ZB InP, silicon dopant on an indium site (SiIn), net charge +1 e
functional: r2SCAN
distance from Si to P (the 4 nearest P): 2.31 Å
stretching force constant between Si and P (the 4 nearest P): 5.8 eV/Å²